Calculated properties

GeMg2Pt5 (Cmmm) was studied in DFT-r2SCAN, where its D_calc equals 15.12 g/cm³, its energy above the lowest-energy combination of other phases equals 8 meV atom⁻¹, its cohesive energy E_c equals 5.20 eV per atom and its N(E_F) equals 0.16 per eV per atom.

Within r2SCAN+U, CuO56P16W7 (P-1) is found to have a D_calc of 4.36 g/cm³ and an energy above the lowest-energy combination of other phases of 8 meV atom⁻¹.

chalcopyrite As2MgSn (I-42d) was studied in r2SCAN+rVV10, where its D_calc equals 4.45 g/cm³, its energy above the lowest-energy combination of other phases equals -23 meV atom⁻¹ and its cohesive energy E_c equals 3.24 eV per atom.

L12 NbZn3 was studied in DFT-r2SCAN, where its D_calc equals 8.08 g/cm³, its energy above the lowest-energy combination of other phases equals -24 meV atom⁻¹, its cohesive energy E_c equals 2.91 eV per atom and its N(E_F) equals 0.32 per eV per atom.

AgAlS2 (P3m1) was studied in DFT-r2SCAN, where its D_calc equals 4.51 g/cm³, its energy above the lowest-energy combination of other phases equals 75 meV atom⁻¹ and its cohesive energy E_c equals 3.93 eV per atom. In experiments on AgAlS2 (chalcopyrite, I-42d), the density is 3.94 g/cm³.

Ge2Sb2Se5 (P-3m1) was studied in r2SCAN+rVV10, where its D_calc equals 5.81 g/cm³, its energy above the lowest-energy combination of other phases equals 41 meV atom⁻¹ and its cohesive energy E_c equals 3.25 eV per atom.

NiRh3Zn4 (P4/mmm) was studied in DFT-r2SCAN, where its D_calc equals 10.12 g/cm³, its energy above the lowest-energy combination of other phases equals 4 meV atom⁻¹, its cohesive energy E_c equals 3.73 eV per atom and its N(E_F) equals 0.42 per eV per atom.

Within r2SCAN+rVV10, Ba3Pt4Sb4 (Immm) is found to have a D_calc of 10.01 g/cm³, an energy above the lowest-energy combination of other phases of 190 meV atom⁻¹, a cohesive energy E_c of 4.65 eV per atom and a N(E_F) of 0.39 per eV per atom.

CaMn3Al9 (C2/m) was studied in DFT-r2SCAN, where its D_calc equals 3.57 g/cm³, its energy above the lowest-energy combination of other phases equals 3 meV atom⁻¹, its cohesive energy E_c equals 3.66 eV per atom and its N(E_F) equals 0.39 per eV per atom.

Within r2SCAN+rVV10, GeLaPd2Sb (P4/nmm) is found to have a D_calc of 8.71 g/cm³, an energy above the lowest-energy combination of other phases of -34 meV atom⁻¹, a cohesive energy E_c of 4.96 eV per atom and a N(E_F) of 0.38 per eV per atom.

Within DFT-r2SCAN, BaMo3Te3 (P6_3/m) is found to have a D_calc of 7.22 g/cm³, an energy above the lowest-energy combination of other phases of 70 meV atom⁻¹ and a cohesive energy E_c of 4.40 eV per atom.

Within r2SCAN+rVV10, AsBaFMn (P4/nmm) is found to have a D_calc of 5.54 g/cm³, an energy above the lowest-energy combination of other phases of -32 meV atom⁻¹ and a cohesive energy E_c of 4.65 eV per atom.